Calculations on Co₅Fe₃ (#25) with DFT (PBE) yield a net magnetization of 2.1 μB/atom.
Calculations on In3AsSb2 (Imm2) (at 2 GPa) with DFT (PBEsol) yield an a-axis lattice constant of 4.457 angstrom, a unit cell dimension b of 13.36 angstrom, a cell parameter along the c axis of 6.280 angstrom, a ρ of 5.886 g cm⁻³, a mean nearest-neighbor separation of 2.668 angstrom and a shortest As nearest-neighbour distance of 2.607 angstrom.
Calculations on calcium selenate (#180) with DFT (PBEsol) yield an E_f of -1.7 eV/atom. Experiment gives CaSeO4 (phase not stated) a formation enthalpy of -1120 kJ/mol.
With DFT (r2SCAN), we obtain for Bi₃Sn₃Th₂ (#166) (+3% axial strain in the [0001] direction) a uniaxial stress σ (positive in tension) of 1.820 GPa.